Computed values

With PET-OMat-S (machine-learned potential), we obtain for the point defect Hf_Ti^{×} (site 1 of 3) in Ti3Hf2C2N3 (Imm2) (50-site supercell, all Δμ = 0 relative to the elemental phases) a defect formation enthalpy ΔHf of -0.29 eV.
With MS0, we obtain for the point defect H_i^{×} in SrBiBS4 (P-1) (28-site supercell, all Δμ = 0 relative to the elemental phases) (remark: doubtful: it includes the strain energy of another functional's geometry) a defect formation enthalpy ΔHf of 1.49 eV.
Calculations on the point defect Pd_Sn^{×} (site 2 of 2) in Pd12Sn3Bi (P4/mmm) (32-site supercell, all Δμ = 0 relative to the elemental phases) with MACE-MPA-0 (machine-learned potential) yield a defect formation enthalpy ΔHf of 1.94 eV.
Calculations on the point defect V_Ge^{×} (site 2 of 2) in Rb3KZn2Ge2 (Pm) (32-site supercell, all Δμ = 0 relative to the elemental phases) with DFT-LDA (remark: doubtful: it includes the strain energy of another functional's geometry) yield a defect formation enthalpy ΔHf of 1.78 eV.
Calculations on a neutral Sc vacancy (next to 2 C, 1 P and 3 Se) in Sc6C2PSe3 (P-1) (36-atom cell, from the pure elements) with hybrid DFT (HSE06) (remark: doubtful: it includes the strain energy of another functional's geometry) yield a defect formation enthalpy ΔHf of 4.50 eV.
Calculations on the point defect V_Ru^{×} in HfRu2FeC (P4/mmm) (30-site supercell, all Δμ = 0 relative to the elemental phases) with SevenNet-l3i5 (machine-learned potential) yield a defect formation enthalpy ΔHf of 1.89 eV.
With DFT (r2SCAN), we obtain for a neutral K vacancy in K2NaI3 (Immm) (30-atom cell, from the pure elements) a defect formation enthalpy ΔHf of 4.59 eV.
Calculations on a neutral N vacancy (5-fold site) in LaTaN2O (Pmc21) (40-atom cell, from the pure elements) with PET-OMat-S (machine-learned potential) yield a defect formation enthalpy ΔHf of 3.57 eV.
Calculations on the point defect Pt_Si^{×} in PtSiSb (Pbca) (24-site supercell, all Δμ = 0 relative to the elemental phases) with r2SCAN+D3(BJ)+SOC (remark: doubtful: it includes the strain energy of another functional's geometry) yield a defect formation enthalpy ΔHf of 2.07 eV.
Calculations on the point defect Co_i^{×} in CoIrSi4 (P4/mmm) (24-site supercell, all Δμ = 0 relative to the elemental phases) with DFT (r2SCAN) yield a defect formation enthalpy ΔHf of 0.14 eV.
Calculations on a neutral N interstitial in RhPd4 (R-3m) (35-atom cell, Pd-rich) with DFT (PBEsol) yield a defect formation enthalpy ΔHf of 0.97 eV.
With WC, we obtain for a neutral Li interstitial in RbLiBr2 (Immm) (40-atom cell, from the pure elements) (remark: doubtful) a defect formation enthalpy ΔHf of 1.02 eV.
With MACE-MPA-0 (machine-learned potential), we obtain for a neutral Se interstitial in Cs2SeCl6 (Fm-3m) (36-atom cell, from the pure elements) a defect formation enthalpy ΔHf of 0.91 eV.
With hybrid DFT (HSE06), we obtain for the point defect H_i^{×} in Sr2RuRhO6 (R-3) (30-site supercell, all Δμ = 0 relative to the elemental phases) (remark: doubtful: it includes the strain energy of another functional's geometry) a defect formation enthalpy ΔHf of -0.20 eV.
With DFT (PBEsol), we obtain for a neutral Se vacancy in a sheet of Hf2SnSe6 (36-atom cell, from the pure elements) a defect formation enthalpy ΔHf of 1.09 eV.
With DFT-LDA, we obtain for the point defect O_i^{×} in TiCuAl5 (R3m) (28-site supercell, all Δμ = 0 relative to the elemental phases) (remark: doubtful: it includes the strain energy of another functional's geometry) a defect formation enthalpy ΔHf of -3.86 eV.
With DFT (r2SCAN), we obtain for a neutral H interstitial in Sn8Si7C (Cm) (48-atom cell, from the pure elements) (remark: doubtful: it includes the strain energy of another functional's geometry) a defect formation enthalpy ΔHf of 1.68 eV.
Calculations on the point defect V_Ag^{×} (site 2 of 7) in Ag14GaSn (Amm2) (32-site supercell, all Δμ = 0 relative to the elemental phases) with hybrid DFT (HSE06) (remark: doubtful: it includes the strain energy of another functional's geometry) yield a defect formation enthalpy ΔHf of 0.92 eV.
Calculations on a neutral W vacancy (site 1 of 3) in TaNbW6 (P4/mmm) (32-atom cell, from the pure elements) with OFR2 (remark: doubtful: it includes the strain energy of another functional's geometry) yield a defect formation enthalpy ΔHf of 5.44 eV.
With vdW-DF-C09, we obtain for the point defect V_Cu^{×} (site 3 of 3) in Cu3Zn (C2/m) (supercell of 32 atoms, under zinc-rich conditions) (remark: doubtful: it includes the strain energy of another functional's geometry) a defect formation enthalpy ΔHf of 1.29 eV.
Calculations on the point defect V_In^{×} (site 4 of 4) in In4GaAs5 (Cm) (30-site supercell, all Δμ = 0 relative to the elemental phases) with DFT (r2SCAN) (remark: doubtful) yield a defect formation enthalpy ΔHf of 3.73 eV.
With DFT (PBEsol), we obtain for a neutral Ta vacancy in TaCoSi (Pnma) (24-atom cell, from the pure elements) a defect formation enthalpy ΔHf of 3.75 eV.
With DFT (PBEsol), we obtain for the point defect In_i^{×} in Sr3Ag2In9 (C2/m) (28-site supercell, all Δμ = 0 relative to the elemental phases) a defect formation enthalpy ΔHf of 1.43 eV.
With hybrid DFT (HSE06), we obtain for the point defect Ca_Y^{×} (site 1 of 2) in Ca2Y3S6 (C2/m) (33-site supercell, all Δμ = 0 relative to the elemental phases) (remark: doubtful: it includes the strain energy of another functional's geometry) a defect formation enthalpy ΔHf of -0.08 eV.